{"formula": "Ni₅TiS₂", "sg": "I4/mmm", "xc": "N12", "density of states within about 0.2 eV of the Fermi energy [states/eV per atom]": 0.640}
{"formula": "Ti₆In₂N", "sg": "P3̄m1", "xc": "LDA", "density of states within about 0.2 eV of the Fermi energy [states/eV per atom]": 1.265}